Simulation summary

| Compound | Space group | Functional | Result |
|---|---|---|---|
| Cl$_{6}$Mg$_{4}$S$_{5}$ | P-1 | r²SCAN | formation energy per atom -1.47 eV/atom |
| Na8Ca | I4/mmm | r²SCAN | net spin moment 0.00 Bohr magnetons per atom |